SrBiO(BO₃) (space group C2/m)
functional: DFT (r2SCAN)
electron effective mass: 0.80 m_e

CaYRhPd (space group F-43m)
functional: DFT (r2SCAN)
remark: metallic, and in good metals electrons carry most of the heat
bulk over shear modulus: 3.35
longitudinal sound speed: 4.23 km/s
transverse sound speed: 1.95 km/s
mean sound speed: 2.20 km/s
Debye temperature: 239 K
minimum lattice thermal conductivity: 0.61 W/(m K)

C₆H₁₅BrN₂O₄ (space group P2₁)
functional: r2SCAN+rVV10
hole mass (along b): 3.6 m_e

Ag₃NiBr₂F₆ (space group C2/m)
functional: r2SCAN+U
electrons per atom (filled shells, F 2p): 5.6
band centre from the Fermi level (filled shells, F 2p): -3.72 eV

K₂TlAs (space group P2₁/m)
functional: r2SCAN+rVV10
electron effective mass: 0.40 m_e

ThMn12-type TiBe₁₂
functional: DFT (r2SCAN)
width of hyperbolic range: 0.00 eV
mean interband ε2 from 800 to 2500 nm: 23

SrI₂ (space group Pbca)
functional: r2SCAN+rVV10
energy above hull: 0.0 meV/atom
cohesive energy: 3.56 eV/atom
density: 4.59 g/cm³
formation energy with spin-orbit coupling: -1.922 eV/atom
measured: cohesive energy 3.23 eV per atom (heats of formation), density 4.55 g/cm³, formation enthalpy -561.49 kJ/mol (single crystal, 298.15 K, solution calorimetry)

BiCrTiO₆ (space group P4₂nm)
functional: r2SCAN+U
gap slope with pressure: 9.4 meV/GPa
theoretical gap slope with log volume: -1.83 eV
theoretical least direct gap slope with log volume: -1.83 eV
log moment slope with log volume: 0.21
hydrostatic bulk modulus: 195 GPa

RbGeI₃ (space group P2₁2₁2₁)
functional: r2SCAN+rVV10
electrons per atom (filled shells, Rb 4p): 6.0
band centre from the valence band top (filled shells, Rb 4p): -10.51 eV
electrons per atom (filled shells, Ge 4s): 2.0
band centre from the valence band top (filled shells, Ge 4s): -6.45 eV
electrons per atom (filled shells, Ge 4p): 1.9
electrons per atom (filled shells, I 5p): 5.3

Nb₂RhPt₉ (space group P4/mmm)
functional: DFT (r2SCAN)
mean Bader basin volume (Nb): 11.5 Å³
mean Bader basin volume (Rh): 14.2 Å³
mean Bader basin volume (Pt): 16.4 Å³

ScVPt2Sn2 (space group Pmn21)
functional: DFT (r2SCAN)
gap slope with pressure: 10.3 meV/GPa
theoretical gap slope with log volume: -1.27 eV
theoretical least direct gap slope with log volume: -2.66 eV
log moment slope with log volume: 4.49
hydrostatic bulk modulus: 123 GPa

Mg₃ZnAl₁₂ (space group P4/mmm)
functional: DFT (r2SCAN)
shear modulus: 38.8 GPa
Young's modulus: 99.7 GPa
Poisson ratio: 0.29
density: 2.84 g/cm³
hydrostatic bulk modulus: 77.8 GPa
universal anisotropy index: 0.10

Sr₂Rh₂ZnIn (space group Ibam)
functional: DFT (r2SCAN)
formation energy: -0.39 eV/atom

RbAs (space group P2₁2₁2₁)
functional: r2SCAN+rVV10
formation energy: -0.58 eV/atom

SrZrV2O8 (space group C2/m)
functional: DFT (r2SCAN)
electron mass (along b): 0.77 m_e
electron mass (along a): 1.2 m_e
electron mass (along c): 4.8 m_e

RbKUO₄ (space group I4mm)
functional: DFT (r2SCAN)
nearest neighbours (U–O): 1.92 Å
nearest neighbours (Rb–O): 2.78 Å
nearest neighbours (K–O): 2.85 Å